Calculated properties

PET-OMat-S (machine-learned potential) gives Ta₃Nb₃W₄Mo₄ (Amm2) (Amm2-ordered, unlike-pair fraction 50%) an enthalpy of formation of -0.1 eV per atom.
rMS-RPBEl gives TiZr3C3 (R3m) (remark: doubtful: it includes the strain energy of another functional's geometry) an enthalpy of formation of -0.8 eV per atom.
PBEsol gives Ge₂Hg₂S₃Te (Cm) an enthalpy of formation of -0.2 eV per atom.
PBEsol gives BaLaAlO₄ (Imma) an enthalpy of formation of -2.9 eV per atom.
WC gives Ag4AuIn3 (P2/m) (remark: doubtful: it includes the strain energy of another functional's geometry) an enthalpy of formation of 0.0 eV per atom.
optB86b-vdW gives La3YAu4Pb4 (C2/m) (remark: doubtful: it includes the strain energy of another functional's geometry) an enthalpy of formation of -0.7 eV per atom.
r²SCAN predicts that TaWO₅ (C2/c) (remark: doubtful: it includes the strain energy of another functional's geometry) has an enthalpy of formation of -2.5 eV per atom.
r²SCAN gives HfTaSi₄C₆ (Cm) an enthalpy of formation of -0.1 eV per atom.
PBEsol predicts that CsScMgF₆ (P312) has an enthalpy of formation of -3.6 eV per atom.
PBEsol predicts that InAlPAs (P3m1) has an enthalpy of formation of -0.3 eV per atom.
PET-OMAD-S+D3(BJ) (machine-learned potential) predicts that In₄GeBi₂Te (I4̄2m) has an enthalpy of formation of 0.1 eV per atom.
PBEsol predicts that SrCa₃Ge₄O₁₂ (Pm) has an enthalpy of formation of -2.4 eV per atom.
PET-OMat-S (machine-learned potential) gives Cu₃Co₄Ni₅ (Pmm2) an enthalpy of formation of 0.1 eV per atom.
PBEsol gives HfNi₄Hg (F4̄3m) an enthalpy of formation of -0.4 eV per atom.
PBEsol gives HfMo₂C₂ (R3̄m) an enthalpy of formation of -0.5 eV per atom.
MACE-MPA-0 (machine-learned potential) predicts that Cs2ReCl6 (Fm-3m) has an enthalpy of formation of -1.5 eV per atom.